With DFT (HSE06), we obtain for ZnMnTi2O6 (R3) (start: HSE06) a HSE06 starting-point band gap for G0W0 of 3.46 eV.
Calculations on Cd2MnTe3 (P3m1) (start: HSE06) with DFT (HSE06) yield a HSE06 starting-point band gap for G0W0 of 1.97 eV.